Q: What does LAK give for MgNi5Sn in P4/mmm?
A: The calculated band gap is 0.00 eV.

Q: What does rVV10 give for C$_{48}$H$_{20}$Cl$_{4}$ in P-1?
A: The calculated band gap is 1.99 eV.